First-principles data

* In₃CsF₁₀ (space group No. 51): r2SCAN frequency of the most intense Raman mode 121 cm-1, percentage of the total Raman spectral area in the strongest line 29, Raman scattering efficiency S of the strongest mode 18 ×10⁻⁹ per cm per sr, Raman efficiency summed over all modes 60 ×10⁻⁹ per cm per sr, mean optical dielectric constant 2.33
* HfOSe (space group No. 198): r2SCAN frequency of the most intense Raman mode 196 cm-1, percentage of the total Raman spectral area in the strongest line 31, Raman scattering efficiency S of the strongest mode 680 ×10⁻⁹ per cm per sr, Raman efficiency summed over all modes 2200 ×10⁻⁹ per cm per sr, mean optical dielectric constant 7.56
* CaBr2·6H2O (space group P321): r²SCAN+rVV10 and r²SCAN frequency of the most intense Raman mode 3571 cm-1, percentage of the total Raman spectral area in the strongest line 31, Raman scattering efficiency S of the strongest mode 160 ×10⁻⁹ per cm per sr, Raman efficiency summed over all modes 510 ×10⁻⁹ per cm per sr, mean optical dielectric constant 2.58
* Ta₂Ba₄O₉ (space group No. 176): r2SCAN frequency of the most intense Raman mode 803 cm-1, percentage of the total Raman spectral area in the strongest line 17, Raman scattering efficiency S of the strongest mode 67 ×10⁻⁹ per cm per sr, Raman efficiency summed over all modes 410 ×10⁻⁹ per cm per sr, mean optical dielectric constant 3.63
* α-Al₄SiC₄: r2SCAN frequency of the most intense Raman mode 896 cm-1, percentage of the total Raman spectral area in the strongest line 36, Raman scattering efficiency S of the strongest mode 450 ×10⁻⁹ per cm per sr, Raman efficiency summed over all modes 1300 ×10⁻⁹ per cm per sr, mean optical dielectric constant 7.13
* Al₂BiS₄ (space group No. 126): r2SCAN frequency of the most intense Raman mode 62 cm-1, percentage of the total Raman spectral area in the strongest line 27, Raman scattering efficiency S of the strongest mode 960 ×10⁻⁹ per cm per sr, Raman efficiency summed over all modes 3500 ×10⁻⁹ per cm per sr, mean optical dielectric constant 5.72
* Y₇LaO₁₂ (space group No. 15): r2SCAN frequency of the most intense Raman mode 360 cm-1, percentage of the total Raman spectral area in the strongest line 20, Raman scattering efficiency S of the strongest mode 48 ×10⁻⁹ per cm per sr, Raman efficiency summed over all modes 240 ×10⁻⁹ per cm per sr, mean optical dielectric constant 3.79
* InBi₃S₆ (space group No. 36): r²SCAN+rVV10 and r²SCAN frequency of the most intense Raman mode 203 cm-1, percentage of the total Raman spectral area in the strongest line 13, Raman scattering efficiency S of the strongest mode 2000 ×10⁻⁹ per cm per sr, Raman efficiency summed over all modes 16000 ×10⁻⁹ per cm per sr, mean optical dielectric constant 11.20
* Ti₂Sc₂O₇ (space group No. 12): r2SCAN frequency of the most intense Raman mode 334 cm-1, percentage of the total Raman spectral area in the strongest line 16, Raman scattering efficiency S of the strongest mode 170 ×10⁻⁹ per cm per sr, Raman efficiency summed over all modes 1000 ×10⁻⁹ per cm per sr, mean optical dielectric constant 4.28
* ZnBi₂B₂O₇ (space group No. 32): r2SCAN frequency of the most intense Raman mode 77 cm-1, percentage of the total Raman spectral area in the strongest line 14, Raman scattering efficiency S of the strongest mode 120 ×10⁻⁹ per cm per sr, Raman efficiency summed over all modes 880 ×10⁻⁹ per cm per sr, mean optical dielectric constant 4.27
* Cu₂Bi₂O₂SeS (space group No. 99): r2SCAN frequency of the most intense Raman mode 75 cm-1, percentage of the total Raman spectral area in the strongest line 27, Raman scattering efficiency S of the strongest mode 12000 ×10⁻⁹ per cm per sr, Raman efficiency summed over all modes 46000 ×10⁻⁹ per cm per sr, mean optical dielectric constant 11.76
* Ba3(BO3)As (space group P63/mmc): r2SCAN frequency of the most intense Raman mode 128 cm-1, percentage of the total Raman spectral area in the strongest line 79, Raman scattering efficiency S of the strongest mode 360 ×10⁻⁹ per cm per sr, Raman efficiency summed over all modes 450 ×10⁻⁹ per cm per sr, mean optical dielectric constant 4.82
* Mg2SeS (space group I-42d): r2SCAN frequency of the most intense Raman mode 298 cm-1, percentage of the total Raman spectral area in the strongest line 45, Raman scattering efficiency S of the strongest mode 26 ×10⁻⁹ per cm per sr, Raman efficiency summed over all modes 58 ×10⁻⁹ per cm per sr, mean optical dielectric constant 4.02
* Mg₆SeS₅ (space group No. 12): r2SCAN frequency of the most intense Raman mode 250 cm-1, percentage of the total Raman spectral area in the strongest line 41, Raman scattering efficiency S of the strongest mode 6.9 ×10⁻⁹ per cm per sr, Raman efficiency summed over all modes 17 ×10⁻⁹ per cm per sr, mean optical dielectric constant 5.04
* Zn4B6O12Te (space group I-43m): r2SCAN frequency of the most intense Raman mode 194 cm-1, percentage of the total Raman spectral area in the strongest line 27, Raman scattering efficiency S of the strongest mode 21 ×10⁻⁹ per cm per sr, Raman efficiency summed over all modes 78 ×10⁻⁹ per cm per sr, mean optical dielectric constant 3.50
* ordered Cd₀.₅Zn₀.₅Te (space group No. 8): r²SCAN+rVV10 and r²SCAN frequency of the most intense Raman mode 59 cm-1, percentage of the total Raman spectral area in the strongest line 29, Raman scattering efficiency S of the strongest mode 120 ×10⁻⁹ per cm per sr, Raman efficiency summed over all modes 420 ×10⁻⁹ per cm per sr, mean optical dielectric constant 7.71
* cubic YOF (space group No. 216): r2SCAN frequency of the most intense Raman mode 268 cm-1, percentage of the total Raman spectral area in the strongest line 65, Raman scattering efficiency S of the strongest mode 110 ×10⁻⁹ per cm per sr, Raman efficiency summed over all modes 160 ×10⁻⁹ per cm per sr, mean optical dielectric constant 3.33
* VS (space group P63/mmc): r2SCAN frequency of the most intense Raman mode 289 cm-1
* Zr₈Sc₂O₁₉ (space group No. 115): r2SCAN frequency of the most intense Raman mode 308 cm-1, percentage of the total Raman spectral area in the strongest line 15, Raman scattering efficiency S of the strongest mode 83 ×10⁻⁹ per cm per sr, Raman efficiency summed over all modes 560 ×10⁻⁹ per cm per sr, mean optical dielectric constant 5.01
* Ga₂CuAgO₄ (space group No. 187): r2SCAN frequency of the most intense Raman mode 666 cm-1, percentage of the total Raman spectral area in the strongest line 82, Raman scattering efficiency S of the strongest mode 550 ×10⁻⁹ per cm per sr, Raman efficiency summed over all modes 670 ×10⁻⁹ per cm per sr, mean optical dielectric constant 5.55
* ordered Mg₀.₅Hg₀.₅S (space group No. 122): r2SCAN frequency of the most intense Raman mode 59 cm-1, percentage of the total Raman spectral area in the strongest line 59, Raman scattering efficiency S of the strongest mode 1300 ×10⁻⁹ per cm per sr, Raman efficiency summed over all modes 2200 ×10⁻⁹ per cm per sr, mean optical dielectric constant 5.51
* MgP₄ (space group No. 14): r2SCAN frequency of the most intense Raman mode 396 cm-1, percentage of the total Raman spectral area in the strongest line 48, Raman scattering efficiency S of the strongest mode 3400 ×10⁻⁹ per cm per sr, Raman efficiency summed over all modes 7000 ×10⁻⁹ per cm per sr, mean optical dielectric constant 9.12
* hexagonal Mg₃BN₃: r2SCAN frequency of the most intense Raman mode 1072 cm-1, percentage of the total Raman spectral area in the strongest line 62, Raman scattering efficiency S of the strongest mode 450 ×10⁻⁹ per cm per sr, Raman efficiency summed over all modes 720 ×10⁻⁹ per cm per sr, mean optical dielectric constant 3.84
* RuAsP (space group No. 31): r2SCAN frequency of the most intense Raman mode 259 cm-1, percentage of the total Raman spectral area in the strongest line 33, Raman scattering efficiency S of the strongest mode 4800 ×10⁻⁹ per cm per sr, Raman efficiency summed over all modes 15000 ×10⁻⁹ per cm per sr, mean optical dielectric constant 18.85